Simulation summary

| crystal | space group | system | method | calculated band-gap energy [eV] |
|---|---|---|---|---|
| Au4In7Cu | P-43m, cubic | - | HSE | 0.0 |
| W4NiGaC2 | P-6m2, hexagonal | in the V4NiGaC2 lattice | HSE12s | 0.0 |